Calculations on an isolated sheet of monoclinic AsP5 in No. 8 (N = 3 layers) with LDA (remark: doubtful) yield a conduction band minimum below the vacuum level of 4.7 eV.

Calculations on the (0 0 1) orthorhombic RbAu2PSe4 surface in No. 23 (d_slab = 13.1 Å) with GGA-PBEsol yield a conduction band minimum below the vacuum level of 3.9 eV.

Calculations on the (11-20) rhombohedral rubidium hydrosulfide surface in No. 160 (d_slab = 12.9 Å) with GGA-PBEsol (remark: doubtful: this method may have relaxed the cell to another structure than the given one) yield a conduction band minimum below the vacuum level of 1.6 eV.

With MVS, we obtain for a thin (100)-oriented layer of TlHF2 (≈9-Å-thick layer with the outermost F substituted by Br, indices in the ordered crystal's lattice basis) a conduction band minimum below the vacuum level of 4.5 eV.

Calculations on the (0 1 0) monoclinic RbAuSeS2 surface in No. 15 (d_slab = 12.4 Å) with GGA-PBEsol yield a conduction band minimum below the vacuum level of 2.8 eV.

With r²SCAN, we obtain for the (11-20) rhombohedral CuAlF6 surface in No. 148 (d_slab = 7.3 Å) a conduction band minimum below the vacuum level of 10.0 eV.

With EV93, we obtain for the (11-20) rhombohedral HgZn4Se2Te3 surface in No. 160 (d_slab = 6.3 Å) a conduction band minimum below the vacuum level of 3.3 eV.

Calculations on the (11-20) rhombohedral Ge5S2Se2Te surface in No. 160 (d_slab = 3.9 Å) with LDA yield a conduction band minimum below the vacuum level of 4.0 eV.

Calculations on the (11-20) trigonal MgYAlGe2 surface in No. 156 (d_slab = 8.5 Å) with GGA-PBEsol yield a conduction band minimum below the vacuum level of 3.7 eV.

With HISS+SOC, we obtain for the (010) surface of Cs2SnHg2Te4 in C2/m (9.4 Å film) a conduction band minimum below the vacuum level of 2.8 eV.

With HSE, we obtain for the (010) surface of Sc4S5Se in C2/m (5.5 Å film) a conduction band minimum below the vacuum level of 4.2 eV.

With rVV10, we obtain for an isolated sheet of rhombohedral Sr2TeBr2 in No. 166 (N = 2 layers) a conduction band minimum below the vacuum level of 3.2 eV.